Computed values

At the r2SCAN level, Ti7WC8 (P4332) shows a D_calc of 6.31 g/cc, an energy relative to the most stable decomposition products of -3 meV/atom, a cohesive energy E_c of 7.26 eV per atom and a density of states at the Fermi energy of 0.24 per eV per atom.

At the RPBE level, an Al2IrLi(111) slab (Fm-3m) shows an E_ad of H using RPBE of -0.23 eV.

According to r2SCAN+U, Mo2W4Y5O26 (P-1) has a bulk modulus of 59 GPa.

According to r2SCAN+rVV10, PtCs2 (P63/mmc) has a magnetic moment of 0.00 μ_B/atom.

At the r2SCAN level, Ir3CsO6 (P63/mcm) (non-spin-polarized) shows a volume per atom of 17.9 A^3/atom.

At the r2SCAN+rVV10 level, N-phase NbNaO3 shows an energy of the next band above the CBM at the same k-point, relative to the CBM of 0.00 eV, a minimum splitting between the top two valence bands near the VBM of 0.00 eV, a hole effective mass in the lightest direction of 3.94 mₑ, a largest principal effective mass of holes of 3.96 mₑ, an energy separation between the VBM and the opposite-spin valence band edge of 0.00 eV and a splitting between the top two valence bands at the VBM of 0.00 eV.

At the r2SCAN+rVV10 level, a Hg8Pd20Ta11(001) slab (Imm2) shows an E_surf of 0.46 J/m2.

According to r2SCAN+rVV10, Sn3Pt4Zr3Y2K2Te4 (I-4m2) has a magnetic moment of 0.00 μ_B/atom.

According to r2SCAN+U, Cr5O12 (Pbcn) has an elongation of the crystal's equilibrium form of 1.27, a flatness of the Wulff construction of 1.04, a dominant facet family's share of the equilibrium crystal shape (ECS) area of 23 %, a Wulff-shape surface energy Σγ_hkl A_hkl/ΣA_hkl of 0.76 J/m2, a formation energy ΔE_f for a 5 nm crystallite of -1.753 eV per atom and a Wulff shape sphericity Ψ of 0.93.

At the r2SCAN level, a neutral O vacancy in Ba2Ta15O32 (R-3) shows a M_tot(with vacancy) − M_tot(pristine) of 0.00 μB.

According to r2SCAN, Zr2TlS4 (P21/m) has a D_calc of 4.70 g/cc, an energy relative to the most stable decomposition products of -12 meV/atom, a cohesive energy E_c of 5.19 eV per atom and a density of states at the Fermi energy of 0.38 per eV per atom.

According to r2SCAN, MgCs2GeCl6 (Amm2) has an E_f of -1.88 eV per atom.